Computed values

With PET-OMAD-S+D3(BJ) (machine-learned potential), we obtain for BaSeSO6 (R3) (ε_biax = +1.6% in the (0001) plane) a strain energy of 2.226 meV per atom and a mean in-plane stress σ_∥ (positive = tensile) of 0.980 GPa. With PBEsol+D3(BJ), we obtain for MgZnSe2 (P-4m2) (under +1.5% shear between [100] and [001]) a strain energy of 0.399 meV per atom and a shear stress of 0.369 GPa. Calculations on In2Te5 (C2/m) (+0.75% uniaxial strain along [010]) with rVV10 yield a strain energy of 0.259 meV per atom and a uniaxial stress (tension positive) of 0.310 GPa. With DFT (r2SCAN), we obtain for Hg2Zn3S2Te3 (R3m) (+1% biaxial strain in the (10-10) plane) a strain energy of 1.387 meV per atom and a mean in-plane stress σ_∥ (positive = tensile) of 0.821 GPa. Calculations on TlCdFBr2 (P21/m) (ε_biax = +0.5% in the (001) plane) with r2SCAN+rVV10 yield a strain energy of 0.108 meV per atom and a mean in-plane stress σ_∥ (positive = tensile) of 0.152 GPa. Calculations on Mg2SSe (R-3m) (ε_biax = -3% in the (0001) plane) with MACE-MPA-0 (machine-learned potential) yield a strain energy of 17.43 meV per atom and a mean in-plane stress σ_∥ (positive = tensile) of -5.139 GPa. Calculations on KGeO6I (P312) (-1.2% strain applied along the [1-100] axis) with optB88-vdW yield a strain energy of 0.840 meV per atom and a uniaxial stress (tension positive) of -1.443 GPa. With DFT-PBEsol, we obtain for Li10N3Br (P-6m2) (ε_biax = +1% in the (0001) plane) a strain energy of 0.640 meV per atom and a mean in-plane stress σ_∥ (positive = tensile) of 1.167 GPa. Calculations on BN (boron nitride) (F-43m) (-1.2% strain applied along the [001] axis) with DFT-PBEsol yield a strain energy of 2.152 meV per atom and a uniaxial stress (tension positive) of -8.690 GPa. Calculations on Pt4AgTiCu4 (Pmmm) (-4.5% biaxial strain in (100), no Poisson relaxation) with EAM (force field) (remark: doubtful: it relaxed to a cell whose proportions differ from the given one's by over 8%) yield a strain energy of 71.03 meV per atom and a mean in-plane stress σ_∥ (positive = tensile) of -20.36 GPa. With WC, we obtain for B2AsSb (R3m) (ε_biax = +1.6% in the (0001) plane) a strain energy of 7.429 meV per atom and a mean in-plane stress σ_∥ (positive = tensile) of 4.435 GPa. Calculations on KRbLaYTe4 (P2/m) (ε_biax = -1.6% in the (001) plane) with DFT (r2SCAN) yield a strain energy of 3.585 meV per atom and a mean in-plane stress σ_∥ (positive = tensile) of -0.943 GPa.